1. monoclinic Y₂O₃: r2SCAN average electron effective mass 1.30 m_e
2. Mg2IrAu [Fm-3m], 193Ir Mössbauer spectrum: r2SCAN chemical isomer shift of Ir relative to iridium metal 0.06 mm/s, Mössbauer quadrupole splitting of iridium 0.00 mm/s
3. HfVPd6 [P63/mmc]: r2SCAN net spin moment 0.00 Bohr magnetons per atom
4. Ni2MnSe6 [C2/m]: r²SCAN+rVV10 D(E_F) 0.29 per eV per atom